{"compound": "BaLi2Te2", "space_group": "I4/mmm", "method": "LDA (VWN)", "calculated direct band gap [eV]": 1.215}
{"compound": "At2I", "space_group": "C2", "method": "r2SCAN+D3(BJ)", "lowest zone-centre optic mode frequency (negative when imaginary) [cm⁻¹]": 14.99}
{"compound": "LaCuO2", "space_group": "Pmma", "measured": "LaCuO2 (delafossite, rhombohedral, R-3m): bulk modulus 154 GPa (powder, high-pressure XRD)", "method": "MACE-MPA-0 (machine-learned potential)", "incompressibility [GPa]": 61}
{"compound": "SrScPt2Zn", "space_group": "F222", "method": "AM05", "DOS within ~0.4 eV of EF [states/eV per atom]": 0.534}